Calculated properties

With r2SCAN+rVV10, we obtain for polar orthorhombic (Pca2_1) Hf$_{0.5}$Zr$_{0.5}$O$_{2}$, Si on 3.12% of cation sites, uncompensated O vacancies on 1.56% of O sites (unstressed, one Zr$_{16}$Hf$_{15}$SiO$_{63}$ special quasi-random structure, single-domain, long axis labelled 1, positive 3 along the polarization relative to the fluorite parent phase) (remark: not checked against measurements) an elastic constant C11 of 358 GPa, an elastic constant C22 of 371 GPa, an elastic constant C33 of 372 GPa, an elastic constant C23 of 121 GPa, an elastic constant C13 of 104 GPa and an elastic constant C12 of 131 GPa.